Computed values

Cs2TaOBr5 (I4mm), at 4.5 GPa | ωB97X | calculated smallest direct gap: 7.574 eV
magnesium mercury telluride MgHg2Te3 (Imm2) | hybrid DFT (HSE06) | calculated smallest direct gap: 1.029 eV
ordered Hg0.4Cd0.6Te (R3m), (11-20) plane strained biaxially by +2%, remaining dimensions unchanged | hybrid DFT (HSE06) | calculated smallest direct gap: 0.542 eV | strain energy Es: 7.259 meV/atom | half-trace of the in-plane stress tensor (compression negative): 1.691 GPa
Ca8BiSbTe4Br2 (C222) | vdW-DF-cx | calculated smallest direct gap: 0.713 eV
C6F6 (P21/c) | DD-PBE0 | calculated smallest direct gap: 7.009 eV
TeS2 (P-3m1) | r²SCAN50 | calculated smallest direct gap: 2.481 eV
titanium zirconium platinum sulfide TiZrPtS6 (P3m1), at 1 gigapascals | HSE06+D3(BJ) | calculated smallest direct gap: 0.932 eV
ordered In0.5Ga0.375Al0.125As (P-4m2), uniaxial strain ∥ [110]: +1.5% | TASK | calculated smallest direct gap: 0.973 eV
zirconium tin telluride ZrSnTe4 (Cmc21), at 1.5 gigapascals | hybrid DFT (HSE06) | calculated smallest direct gap: 0.544 eV
yttrium scandium gallium nitride YSc4GaN6 (P2/m), +4.5% axial strain along [100] at fixed cross-section | DFT (PBEsol) | calculated smallest direct gap: 0.222 eV
RbSeO4F (P-1), on the lattice of RbSO4F | M08-SO | calculated smallest direct gap: 9.103 eV
PbSbSe2I (C2/m) | B3PW91 | calculated smallest direct gap: 1.917 eV
Sc2AlInSe6 (Cm) | HSE06+D3(BJ) | calculated smallest direct gap: 1.934 eV
sodium cadmium lead oxide Na2CdPbO4 (P2/m) | WC | calculated smallest direct gap: 0.387 eV
sulvanite Cu3NbS4 (P-43m) | hybrid DFT (HSE06) | calculated smallest direct gap: 3.148 eV
RbGaAsH (P63mc) | hybrid DFT (HSE06) | calculated smallest direct gap: 1.855 eV | Hill-averaged shear modulus GH: 23.98 GPa | modulus of elasticity (Hill average): 58.56 GPa | second-order elastic constant C11: 80.20 GPa | second-order elastic constant C12: 27.14 GPa | second-order elastic constant C13: 15.57 GPa